Within G0W0@r²SCAN + r²SCAN relaxation energies, a Sb-for-Al substitution in sapphire (Al2O3) (remark: the host's gap may be too narrow; not converged with the cell's size; not checked against measurements) is found to have a trap level E_t − E_v (+2/0) of 4.88 eV. Interstitial Ni in wurtzite AlN was studied in G0W0@r²SCAN + r²SCAN relaxation energies (remark: a lower state may be missing; less sure for a partly filled d or f shell; the host's gap may be too narrow; not converged with the cell's size; not checked against measurements), where its trap level E_t − E_v (+1/0) equals 3.19 eV. Within dielectric-dependent range-separated hybrid r²SCAN, Se-site substitutional OH in a single layer of InSe in vacuum (remark: such values missed their lab check) is found to have a trap level E_t − E_v (+1/0) of 2.07 eV, a trap depth E_c − E_t (+1/0) of 1.11 eV, a charge-state transition energy E(+1/0) on the absolute vacuum scale of -4.88 eV, a trap level E_t − E_v (0/−1) of 2.40 eV, a trap depth E_c − E_t (0/−1) of 0.78 eV and a charge-state transition energy E(0/-1) on the absolute vacuum scale of -4.55 eV. Within HSE06 hybrid DFT, a P-for-N substitution in ordered Sc0.125Al0.875N [Cm, monoclinic] (an ordered alloy, on the 2a site with 4 Al neighbours at a mean 1.94 Å) (remark: the host's gap may be too narrow) is found to have a trap level E_t − E_v (+2/+1) of 0.76 eV, a trap depth E_c − E_t (+2/+1) of 4.61 eV, a trap level E_t − E_v (+1/0) of 1.09 eV and a trap depth E_c − E_t (+1/0) of 4.28 eV. Mg on Y's site in rhombohedral YOF [R-3m] was studied in DD-RSH-CAM (remark: the carriers may be the host's own; a charge may not be stable; the host's gap may be too wide; this method missed its lab check), where its trap level E_t − E_v (+2/+1) equals 2.26 eV and its trap depth E_c − E_t (+2/+1) equals 6.26 eV. Within HSE06 hybrid DFT, interstitial Fe in monoclinic ZrO2 (remark: a lower state may be missing; less sure for a partly filled d or f shell; the host's gap may be too narrow; this method missed its lab check) is found to have a trap level E_t − E_v (+1/0) of 4.49 eV, a trap depth E_c − E_t (+1/0) of 0.77 eV, a trap level E_t − E_v (0/−1) of 4.89 eV and a trap depth E_c − E_t (0/−1) of 0.38 eV. Within DD-RSH-CAM, a Pd-for-Hf substitution in ferroelectric orthorhombic HfO2 (remark: less sure for a partly filled d or f shell) is found to have a trap level E_t − E_v (−2/−3) of 4.75 eV, a trap depth E_c − E_t (−2/−3) of 2.35 eV, a trap level E_t − E_v (−3/−4) of 5.53 eV and a trap depth E_c − E_t (−3/−4) of 1.58 eV. W on Li's site in ferroelectric LiNbO3 [R3c] was studied in HSE06 hybrid DFT (remark: spin-orbit coupling matters here, and is left out; less sure for a partly filled d or f shell; an unsure finite-size correction; the host's gap is unsure), where its trap level E_t − E_v (+5/+4) equals 3.53 eV and its trap depth E_c − E_t (+5/+4) equals 1.70 eV. Interstitial Ag in B-Ta2O5 was studied in r²SCAN with HSE06 band edges (remark: a lower state may be missing; less sure for a partly filled d or f shell; the host's gap is unsure), where its trap level E_t − E_v (+3/+2) equals 1.15 eV, its trap depth E_c − E_t (+3/+2) equals 3.59 eV, its trap level E_t − E_v (+2/+1) equals 1.40 eV and its trap depth E_c − E_t (+2/+1) equals 3.35 eV. Within r2SCAN meta-GGA, a Fe-for-La substitution in hexagonal La2O3 [P-3m1, trigonal] (in its lowest form at each charge) (remark: not checked against measurements) is found to have a trap level E_t − E_v (+1/0) of 0.06 eV, a dε(+1/0)/dP, referenced to the VBM of -2 meV/GPa and a d[E_C − ε(+1/0)]/dP of 4 meV/GPa. Within DD-RSH-CAM, interstitial O in wurtzite CdS [P63mc] (remark: a lower state may be missing; this method missed its lab check) is found to have a trap level E_t − E_v (+1/0) of 1.03 eV and a trap depth E_c − E_t (+1/0) of 1.78 eV. Within DD-RSH-CAM + a hydrogenic model with r²SCAN's band mass, interstitial As in rhombohedral Sb2Te3 [R-3m, rhombohedral] (remark: an unsure finite-size correction; a lower state may be missing; spin-orbit coupling matters here, and is left out; this method missed its lab check) is found to have a trap level E_t − E_v (0/−1) of 0.00 eV and a trap depth E_c − E_t (0/−1) of 0.28 eV.